[r²SCAN] amorphous Ge40S33Te27 (remark: a learned potential made the glass): DC dielectric constant = 14.1
[r²SCAN with HSE06's shift] glassy Te-Se-As-Sb (29 at.% Se, 17 at.% As and 11 at.% Sb, balance Te) (remark: a learned potential made the glass; this method failed a lab check: Tauc gap, between like materials): calculated optical gap E_opt from Tauc extrapolation = 0.798 eV
[r²SCAN with HSE06's shift] amorphous Ge31In13Te33Se23 (remark: a learned potential made the glass; this method failed a lab check: Tauc gap, between like materials): calculated optical gap E_opt from Tauc extrapolation = 0.738 eV
[r²SCAN] glassy tantalum lanthanum silicon oxide (La/(Ta+La+Si) = 0.19, Si/(Ta+La+Si) = 0.07) (remark: a learned potential made the glass): DC dielectric constant = 19.3